DFT results

| formula | symmetry | system | functional | remark | result | experimental value |
|---|---|---|---|---|---|---|
| LiHZnCO4 | Pmn21 | - | N12 | - | theoretical widest gap near the Fermi level 4.428 eV; theoretical gap between filled and empty levels 4.428 eV | - |
| h-W2N3 | - | nanosheet, layer number N = 1 | r2SCAN+D3(BJ) | - | work function 7.19 eV | - |
| MgHf2In3 | Cmmm | (100) surface, 4.2 Å film | DFT (PBEsol) | - | surface energy 1.52 J/m² | - |
| Fe | Fm-3m | (111) surface, 7.9 Å thick film | hybrid DFT (HSE06) | doubtful | net moment 2.87 μB per atom | - |
| Cu3Si2 | R-3m | - | hybrid DFT (HSE06) | - | density of states within about 0.4 eV of the Fermi level 0.230 states/eV per atom | - |
| TiMoS3Te | P3m1 | Bi_Mo (next to 6 S), 1 in every 6 substituted | DFT-LDA | doubtful: it includes the strain energy of another functional's geometry | substitution energy 4.11 eV | - |
| Sr2SO5 | C2 | - | hybrid DFT (HSE06) | doubtful: it includes the strain energy of another functional's geometry | energy of mixing from SrS3 and SrO3 in the Aea2 structure -291.1 meV/atom | - |
| hexagonal ZrO | - | Lu_Zr (6-fold site), 1 in every 18 substituted | DFT (PBEsol) | - | density of states within about 0.4 eV of the Fermi level 0.110 states/eV per atom | - |
| rock-salt CaO | Fm-3m | Ir substituting for Ca, 1 in 16 | TASK | - | theoretical widest gap near the Fermi level 1.687 eV; theoretical gap between filled and empty levels 1.687 eV | undoped CaO (Fm-3m): band gap = 7.03 eV |
| Co2PtCu5 | Cmmm | Zn_Co (next to 2 Co and 10 Cu), 1 in every 8 substituted | DFT (r2SCAN) | - | density of states within about 0.4 eV of the Fermi level 0.511 states/eV per atom; spin polarisation near the Fermi level -44.36 %; largest spin moment on one atom 2.034 μB | - |
| BaFe2B2O7 | R32 | Mn_Fe, 1 in every 6 substituted | DD-RSH-CAM | not the ground state | theoretical widest gap near the Fermi level 6.259 eV; theoretical gap between filled and empty levels 6.259 eV; net spin moment of the cell 29 μB; largest spin moment on one atom 4.239 μB | - |
| MgGa2 | P63/mmc | - | optB86b-vdW | - | density of states within about 0.2 eV of the Fermi level 0.271 states/eV per atom | - |